TASK predicts that Pb2SnS2Te (P-3m1) has an effective mass of electrons of 0.18 m0.

HSE06 hybrid DFT gives Ho2CN2O2 (P-3m1) (pressure: 10 GPa) an effective mass of electrons of 0.69 m0.

HSE06+D3 predicts that C20H16Br2 (P-1) (pressure: 4.5 GPa) has an effective mass of electrons of 1.15 m0.

MS1 gives Ba3Hf2S7 (I4/mmm) (+3.6% shear strain between [110] and [001]) an effective mass of electrons of 0.27 m0.

rVV10 predicts that C2H7N3S2 (P-1) has an effective mass of electrons of 1.77 m0.

rev-vdW-DF2 predicts that SO2 (Aea2) (at 1 GPa) has an effective mass of electrons of 2.16 m0.

PBEsol+D3(BJ) predicts that PbCd5S3Se3 (P3m1) has an effective mass of electrons of 0.20 m0.

GFN1-xTB (tight binding) gives B6As5Sb (Cm) (on the lattice of B6P5Sb) an effective mass of electrons of 0.31 m0.

EV93 predicts that Na2H4ScO4Cl (P4/nmm) has an effective mass of electrons of 0.53 m0.

DFT (PBEsol) predicts that SrLi2Se2 (P-3m1) has an effective mass of electrons of 0.61 m0.

GLLB-SC gives TlBiF6 (Fm-3m) (uniaxially strained by +2.4% along [001], zero transverse strain) (remark: doubtful: the differences between the cells may be largely numerical noise or rounding) an effective mass of electrons of 0.52 m0.

DFT-LDA gives SeOH2 (Pca2_1) (remark: doubtful: it relaxed to a cell whose proportions differ from the given one's by over 8%) an effective mass of electrons of 0.36 m0.

r2SCAN meta-GGA predicts that Al4Ga3P6As (R3m) has an effective mass of electrons of 0.35 m0.

r2SCAN meta-GGA gives wurtzite ZnTe (P6_3mc) (-0.8% biaxial strain parallel to (10-10)) an effective mass of electrons of 0.12 m0. As measured, unstrained ZnTe (phase not stated) has an electron mass of 0.124 m_e (1.5 K, polaron mass).

HSE06 hybrid DFT gives GeC (P3m1) an effective mass of electrons of 0.44 m0.

BLYP+D3 predicts that C4H5N3O2 (P1) (remark: doubtful) has an effective mass of electrons of 2.99 m0.

r2SCAN+D4 gives Bi2Sr3Se4Te2 (R-3m) an effective mass of electrons of 0.21 m0.

PBEsol+D3 predicts that BiAs7O12 (P1) has an effective mass of electrons of 1.08 m0.

TASK predicts that C4H5BrClN3 (P-1) (remark: doubtful) has an effective mass of electrons of 5.82 m0.

DFT-LDA gives Cs2TeCl4Br2 (I4/mmm) an effective mass of electrons of 0.42 m0.

GAM predicts that cubic perovskite BaSiO3 (Pm-3m) has an effective mass of electrons of 0.17 m0.

DFT (PBEsol) predicts that HgZnCuBSe4 (I-4) (remark: doubtful: the gap is so narrow that the bands may be inverted) has an effective mass of electrons of 0.05 m0.

DFT (PBEsol) predicts that TlAgRb2F6 (Fm-3m) (remark: doubtful: the gap is so narrow that the bands may be inverted) has an effective mass of electrons of 0.46 m0.

DFT (PBEsol) gives Pb7STe6 (C2/m) ((001)-plane biaxial strain: +1%, cell clamped out of plane) (remark: doubtful) an effective mass of electrons of 0.17 m0.